| Crystal | Space group | Functional | Result | measured |
|---|---|---|---|---|
| Li2EuGeS4 | I-42m | r2SCAN | calculated lowest direct bandgap 0.39 eV | - |
| KCd<sub>2</sub>GaTe<sub>4</sub> | I-4, #82 | r2SCAN | calculated lowest direct bandgap 0.76 eV | - |
| GdCmO<sub>3</sub> | P3m1, #156 | HSE06 | calculated lowest direct bandgap 5.00 eV | - |
| K4BaF6 | C2/m | HSE06 | calculated lowest direct bandgap 7.88 eV; crystallographic density D<sub>x</sub> 2.79 g/cm³; formation energy ΔE<sub>cp</sub> relative to the most competing phases 63 meV/atom | - |
| MgBe2N2 | P-3m1 | r²SCANh | calculated lowest direct bandgap 6.68 eV; crystallographic density D<sub>x</sub> 3.11 g/cm³ | - |
| CdAl<sub>2</sub>GeN<sub>4</sub> | Pmn2<sub>1</sub>, #31 | r2SCAN | calculated lowest direct bandgap 2.68 eV | - |
| LaTh2PS4 | Pmc21 | HSE06 | calculated lowest direct bandgap 0.94 eV | - |
| Mg(OH)<sub>2</sub>·H<sub>2</sub>O | Cm, #8 | HSE06 | calculated lowest direct bandgap 5.76 eV | - |
| Rb<sub>2</sub>LiTiF<sub>6</sub> | Fm-3m, #225 | r²SCAN+U | calculated lowest direct bandgap 1.95 eV | - |
| rhombohedral AgTaO<sub>3</sub> | R3c, #161 | PBE | calculated lowest direct bandgap 2.19 eV | - |
| RbKBr<sub>2</sub> | Fm-3m, #225 | r²SCAN0 | calculated lowest direct bandgap 6.57 eV; crystallographic density D<sub>x</sub> 3.55 g/cm³; formation energy ΔE<sub>cp</sub> relative to the most competing phases 45 meV/atom | - |
| orthorhombic NaBF<sub>4</sub> | - | r²SCAN0 | calculated lowest direct bandgap 12.21 eV; crystallographic density D<sub>x</sub> 2.65 g/cm³; formation energy ΔE<sub>cp</sub> relative to the most competing phases -208 meV/atom | density 2.47 g/cm³ (orthorhombic) |